Crystal & Method & Formation energy from the elements [eV/atom] & experiment \\
\hline
2H-gallium antimonide & r2SCAN+D4 & -0.2 & GaSb (zincblende, F-43m): formation enthalpy = -44 kJ/mol (298 K) \\